Computed values

- bare monoclinic HfO2(-111), ordered monolayer of the carboxylic acid C12H22O2 (R-COOH → RCOO* + H*, R = undec-10-enyl, H* on a surface anion): r2SCAN+rVV10 on rev-vdW-DF2 geometries (remark: not checked against measurements; a small difference, which magnifies errors) differential reaction energy per molecule from 2.29 to 4.58 molecules/nm² (negative = favorable) -2.5 eV
- bare copper(111), inhibitor layer of hexamethyldisilazane (bound by SiMe3(NHSiMe3) → Si2C6H18N* + ½ H2), 1.48 nm² of surface per supercell: optB88-vdW//r2SCAN+rVV10 (remark: r2SCAN+rVV10 missed its lab check on layers' densities and losses; this layer may not form) ΔE per molecule added, θ = 0 → 0.7 nm⁻² 0.06 eV, ΔE per molecule added, θ = 0.7 → 1.3 nm⁻² -0.29 eV, ΔE per molecule added, θ = 1.3 → 2 nm⁻² -0.06 eV